amorphous SiO2 surface bearing 4.1 OH groups per nm², reaction O-[C3H9Si]* + Ru(acac)2(CO)2 → O-Ru(acac)(CO)2* + [C3H9Si]acac (Ru(acac)2(CO)2 = bis(acetylacetonato)dicarbonylruthenium) at a full inhibitor layer of (dimethylamino)trimethylsilane (bound by SiMe3(NMe2) + H* → SiC3H9* + C2H7N; 2.8 per nm²), less one molecule per cell,, 1.45 nm² of surface per supercell by rev-vdW-DF2//r2SCAN+rVV10 (remark: not checked against measurements; a higher saddle may lie on the way; one patch of a glass that a learned potential made; the slab has a lower form) -> ΔE‡ relative to the separated reactants 2.56 eV